Li2AlBSe4 [I-4] / HISS / calculated bandgap energy: 3.78 eV
Zr2Co2Sn [Cmmm] / HSE06 hybrid DFT (remark: doubtful: it relaxed to a cell whose proportions differ from the given one's by over 8%) / E_f: -0.24 eV per atom
ordered Mg0.5Zn0.25Cd0.25O [I-4] / DFT (PBEsol) / average electronic part of the relative permittivity: 4.156 / orientationally averaged refractive index in the long-wavelength limit: 2.039
BaSrHfNbO6 [F-43m] / r2SCAN meta-GGA / density of electronic states g(E) within roughly 0.2 eV on either side of the Fermi level: 0.231 states/eV per atom